trigonal Se (space group No. 152), uniaxial strain ∥ [1-100]: -0.75%; rVV10 (remark: doubtful: it relaxed to a cell whose proportions differ from the given one's by over 8%); E(ε) − E(0): 0.092 meV atom⁻¹; stress along the uniaxial loading direction (positive for tension): -0.150 GPa